DFT results

Compound  Symmetry  Theory  Result
TiCu5Au6  Immm  r²SCAN  states at the Fermi level per eV per atom of its element (Ti 3d) 1.73; states at the Fermi level per eV per atom of its element (Cu 3d) 0.098; states at the Fermi level per eV per atom of its element (Au 5d) 0.092
Ba3Zn3Ga  C2/m  r²SCAN  states at the Fermi level per eV per atom of its element (Ba 5d) 0.88; states at the Fermi level per eV per atom of its element (Zn 3d) 0.008; states at the Fermi level per eV per atom of its element (Ga 4s) 0.025; states at the Fermi level per eV per atom of its element (Ga 4p) 0.72